Simulation summary

| compound | space group | system | functional | remark | result |
|---|---|---|---|---|---|
| GaAsS4 | I-4, #82 | constrained to the InAsS4 lattice | SCAN+rVV10 | - | calculated smallest direct gap 2.389 eV |
| GeBi2Sb2Te7 | P-3m1, #164 | - | r²SCAN | doubtful: it includes the strain energy of another functional's geometry | formation energy -0.16 eV per atom |